First-principles data

r²SCAN run on Y3PtZn3 (No. 44) finished: magnetization = 0.034 T, spin polarisation P(EF) = 4 %
r²SCAN run on Ca3Cu6(PO4)8 (P1) finished: magnetization = 0.027 T, spin polarisation P(EF) = -20 %